compound & symmetry & case & lab value & method & remark & result \\
\hline
tricobalt nitride & P6$_{3}$22, #182 & uniaxial strain ε = +0.75% along [0001] & - & r²SCAN & doubtful: the result may have an error that comes from the set-up or the analysis & lowest zone-center optical phonon frequency (negative if imaginary) -677.6 cm^-1 \\
2H-tungsten(IV) sulfide & - & +1.2% [0001]/[11$\bar{2}$0] shear strain & unstrained WS2 (2H, P63/mmc): band gap = 1.4 eV (bulk, indirect) & DD-RSH-CAM & - & theoretical E$_{g}$ 1.6 eV \\
RbLiTeBr$_{6}$ & P312, #149 & - & - & HISS & - & lowest zone-center optical phonon frequency (negative if imaginary) 31.07 cm^-1 \\
RbNaLi$_{2}$Te$_{2}$ & P4mm, #99 & - & - & PET-OMat-S (machine-learned potential) & - & elastic tensor component C$_{11}$ 33.62 GPa; elastic tensor component C$_{12}$ -1.74 GPa; elastic tensor component C$_{13}$ -2.74 GPa; elastic tensor component C$_{33}$ -2.95 GPa; elastic tensor component C$_{44}$ 5.80 GPa \\
MgCdZnS$_{3}$ & R3m, #160 & uniaxial strain ε = +1% along [11$\bar{2}$0] & - & r²SCAN & - & c 29.40 Å; mass density 3.656 g/cm^3; average nearest-neighbor distance ⟨d$_{NN}$⟩ 2.410 Å; shortest center-to-vertex distance in the Cd coordination polyhedron 2.510 Å; longest Cd bond length in the first coordination shell 2.540 Å; average strain perpendicular to the loading direction -0.333 % \\
Ag$_{3}$AlB$_{8}$ & P6/mmm, #191 & - & - & r2SCAN+rVV10 & - & formation enthalpy 0.3 eV per atom \\
Co3PdMn4 & Im-3m & - & - & r²SCAN & - & formation enthalpy -0.2 eV per atom \\
BePb3S4 & C2/m & - & - & PET-OMat-S (machine-learned potential) & - & lowest zone-center optical phonon frequency (negative if imaginary) 30.92 cm^-1 \\
HfTiCN & P$\bar{6}$m2, #187 & - & - & PET-MAD-S 1.6 (machine-learned potential) & - & incompressibility 234 GPa \\
MgHg$_{3}$Te$_{4}$ & I$\bar{4}$2m, #121 & - & - & PET-OMAD-S (machine-learned potential) & - & average volume per atom 34 Å3/atom \\
GeSi$_{2}$ & P$\bar{3}$m1, #164 & +1.5% (0001) biaxial strain & - & SCAN+rVV10 & - & theoretical E$_{g}$ 0.7 eV \\
Zr$_{3}$RhPd$_{2}$Al$_{3}$ & P$\bar{6}$2m, #189 & - & - & LAK & - & mean density of states in a window of roughly ±0.2 eV centred on E$_{F}$ 0.557 states/eV per atom \\